First-principles data

monoclinic As2Cl [C2/m] was studied in hybrid DFT (HSE06), where its calculated lowest direct bandgap equals 1.41 eV.